At the optB88-vdW//r²SCAN+rVV10 level, the reaction SiH3(NSi2H6) → SiH3* + NSi2H6* at a full inhibitor layer of aniline (bound by aniline → C6H6N* + ½ H2; 5.4 per nm²), less one molecule per cell, on bare copper(111) (A = 1.48 nm² per cell) (remark: not checked against measurements; includes a rearrangement of the surface; other bonds change too; the inhibitors move aside, over an unknown barrier) shows a ΔE, separated reactants → adsorbed products of 0.52 eV. According to optB88-vdW//r²SCAN+rVV10, the reaction HfCp(OMe)3 → Hf(C5H5)(OMe)2* + OMe* (HfCp(OMe)3 = (cyclopentadienyl)trimethoxohafnium) on non-crystalline RuO2 skin on Ru(0001) carrying 3.8 OH groups per nm² (native oxide of ruthenium, modelled) (A = 1.57 nm² per cell) (remark: not checked against measurements; its electronic state is in doubt; one patch of a glass that a learned potential made) has an energy change from isolated reactants to adsorbed products, surface annealed of -1.29 eV. According to ωB97M-V//r²SCAN+rVV10, the reaction Hf(OtBu)4 → Hf(OtBu)3* + OtBu* (opening one of the surface's Si-N bonds; Hf(OtBu)4 = tetrakis(tert-butoxo)hafnium) on amorphous Si3N4 with 4.3 F and 4.3 NH per nm² (1.16 nm² cell) (remark: not checked against measurements; its edge-sharing tetrahedra may be unusually reactive; one patch of a glass that a learned potential made; the slab has a lower form) has a ΔE, separated reactants → adsorbed products of -1.21 eV. At the HSE06-D3(BJ)//r²SCAN+rVV10 level, the reaction Ru(tmm)(CO)3 → Ru(tmm)(CO)2* + CO (Ru(tmm)(CO)3 = tricarbonyl(trimethylenemethane)ruthenium) at a full inhibitor layer of butanethiol (bound by BuSH → C4H9S* + H*; 0.8 per nm²) on clean, unfunctionalized surface of amorphous HfO2 (A = 1.19 nm² per cell) (remark: not checked against measurements; one patch of a glass that a learned potential made) shows a ΔE, separated reactants → adsorbed products of 0.06 eV and an overall energy change of reaction from isolated reactants to isolated products of 0.50 eV. At the rev-vdW-DF2//r²SCAN+rVV10 level, the reaction [C6H6N]* + HfCl4 → Cl* + [C6H6N]HfCl3* at a full inhibitor layer of aniline (bound by aniline → C6H6N* + ½ H2; 3.9 per nm²), less one molecule per cell, on Mo(110), with half a layer of O in threefold hollows (2×1) (1.82 nm² cell) (remark: not checked against measurements) shows a ΔE, separated reactants → adsorbed products of -0.28 eV and an overall energy change of reaction from isolated reactants to isolated products of 1.70 eV. According to optB88-vdW//r²SCAN+rVV10, the reaction O-H* + MoO2Cl2 → O-MoO2Cl* + HCl at a full inhibitor layer of (dimethylamino)dimethyl(3,3,3-trifluoropropyl)silane (bound by SiMe2(C2H4CF3)(NMe2) + H* → SiC5H10F3* + C2H7N; 2.1 per nm²) on a-SiO2 (4.1 OH/nm²) (A = 1.45 nm² per cell) (remark: not checked against measurements; one patch of a glass that a learned potential made; the slab has a lower form) has a ΔE, separated reactants → adsorbed products of 0.04 eV and an overall energy change of reaction from isolated reactants to isolated products of 0.39 eV. At the r²SCAN+rVV10 level, the reaction RuO4 → RuO3* + O* at a full inhibitor layer of hexanethiol (bound by HexSH → C6H13S* + ½ H2; 5.6 per nm²) on clean TiN (100) facet (A = 1.78 nm² per cell) (remark: not checked against measurements; other bonds change too; the inhibitors move aside, over an unknown barrier) shows a ΔE, separated reactants → adsorbed products of -3.94 eV. At the r²SCAN+rVV10 level, the reaction Mo(cht)(CO)3 → C10H7MoO3* + H* (by C-H scission, and then H2O leaves to the gas, taking the surface's OH with it; Mo(cht)(CO)3 = tricarbonyl(cycloheptatriene)molybdenum) on wurtzite-type CoO(0001) surface with a bridging OH coverage of 5.7 nm⁻² (model of the native oxide of Co) (A = 1.40 nm² per cell) (remark: not checked against measurements) shows a ΔE, separated reactants → adsorbed products of -0.51 eV, an overall energy change of reaction from isolated reactants to isolated products of 0.45 eV and an energy of desorption of the volatile product of 0.95 eV. According to rev-vdW-DF2//r²SCAN+rVV10, the reaction C4H7O2* + H2 → nPrCOOH + H* at a full inhibitor layer of butanoic acid (bound by nPrCOOH + OH* → C4H7O2* + H2O; 4.5 per nm²) on a-Al2O3 (7.2 OH/nm²) (A = 1.11 nm² per cell) (remark: r2SCAN+rVV10 missed its lab check on layers' densities and losses; one patch of a glass that a learned potential made; the reference surface relaxed to a lower form; the slab has a lower form) has a ΔE, separated reactants → adsorbed products of 1.21 eV, an overall energy change of reaction from isolated reactants to isolated products of 1.97 eV and an energy of desorption of the volatile product of 0.76 eV. According to optB88-vdW//r²SCAN+rVV10, the reaction Ru(EtCp)2 → C14H17Ru* + H* (by C-H scission; Ru(EtCp)2 = bis(ethylcyclopentadienyl)ruthenium) at a full inhibitor layer of aniline (bound by aniline → C6H6N* + ½ H2; 2.7 per nm²), less one molecule per cell, on bare tungsten(110) (A = 1.48 nm² per cell) (remark: not checked against measurements; a spectator ligand has slipped on or left its metal) has a ΔE, separated reactants → adsorbed products of -1.06 eV. At the r²SCAN+rVV10 level, the reaction [C8H17S]* + Ru(EtCp)2 → EtCp* + [C8H17S]Ru(EtCp) (Ru(EtCp)2 = bis(ethylcyclopentadienyl)ruthenium) at a full inhibitor layer of 1-octanethiol (bound by OctSH → C8H17S* + ½ H2; 5.7 per nm²), less one molecule per cell, on bare ruthenium(0001) (A = 1.57 nm² per cell) (remark: not checked against measurements; the reference layer relaxed to a lower form) shows a ΔE, separated reactants → adsorbed products of 1.42 eV and an overall energy change of reaction from isolated reactants to isolated products of 2.89 eV. According to HSE06-D3(BJ)//r²SCAN+rVV10, the reaction O-H* + MoO2Cl2 → O-MoO2Cl* + HCl at a full inhibitor layer of butylphosphonic acid (bound by BuPO3H2 + OH* → PC4H10O3* + H2O; 1.4 per nm²) on amorphous WO3 with an OH density of 4.1 nm⁻², as a model of native W oxide (A = 1.46 nm² per cell) (remark: not checked against measurements; one patch of a glass that a learned potential made) has a ΔE, separated reactants → adsorbed products of -0.45 eV and an overall energy change of reaction from isolated reactants to isolated products of -0.01 eV. At the HSE06-D3(BJ)//r²SCAN+rVV10 level, the reaction GeCl4 → GeCl3* + Cl* (opening one of the surface's Si-Ge bonds) on Si0.5Ge0.5(100)-(2×1), with one Cl on each dimer atom (1.22 nm² cell) (remark: not checked against measurements; one random arrangement of the alloy) shows a ΔE, separated reactants → adsorbed products of 0.63 eV. At the r²SCAN+rVV10 level, the reaction O-[C3H9Si]* + Hf(NMe2)4 → O-Hf(NMe2)3* + [C3H9Si]NMe2 (Hf(NMe2)4 = tetrakis(dimethylamido)hafnium) at a full inhibitor layer of (dimethylamino)trimethylsilane (bound by SiMe3(NMe2) + H* → SiC3H9* + C2H7N; 2.3 per nm²), less one molecule per cell, on hydroxylated rutile SnO2(110) (4.7 terminal and 4.7 bridging OH per nm²) (A = 1.29 nm² per cell) (remark: not checked against measurements; other bonds change too; sensitive to the slab's thickness) shows a ΔE, separated reactants → adsorbed products of -1.31 eV and an overall energy change of reaction from isolated reactants to isolated products of -1.00 eV. According to r²SCAN+rVV10, the reaction Ru(EtCp)* + H2 → RuH* + EtCpH on amorphous Ta2O5 (4.7 OH per nm²) after chemisorption of (ethylcyclopentadienyl)(pyrrolyl)ruthenium as O-Ru(EtCp)* at O-H* sites with release of pyrrole (A = 1.27 nm² per cell) (remark: not checked against measurements; one patch of a glass that a learned potential made; the slab has a lower form) has a ΔE, separated reactants → adsorbed products of -0.03 eV, an overall energy change of reaction from isolated reactants to isolated products of 2.08 eV and an energy of desorption of the volatile product of 2.12 eV. According to ωB97M-V//r²SCAN+rVV10, the reaction Si-H* + Ru(dmbd)(CO)3 → Si-Ru(CO)3(dmbd·H)* (Ru(dmbd)(CO)3 = tricarbonyl(2,3-dimethylbutadiene)ruthenium) on (NH2 + H)/Si(100)-(2×1) (1 NH2 and 1 H per dimer, all NH2 on the same side of the row) (A = 1.18 nm² per cell) (remark: not checked against measurements) has a ΔE, separated reactants → adsorbed products of -0.28 eV. According to r²SCAN+rVV10, the reaction Ru(C5H5)* + H2 → RuH* + CpH on AlN(0001), with NH2 on three in four of the top Al atoms and NH3 on the rest, carrying the product of N-H* + RuCp2 → N-Ru(C5H5)* + CpH (1.00 nm² cell) (remark: not checked against measurements; a structure isn't fully relaxed; the polar slab has an unscreened field; the reference surface relaxed to a lower form) has an overall energy change of reaction from isolated reactants to isolated products of 3.30 eV and an energy of desorption of the volatile product of 2.34 eV.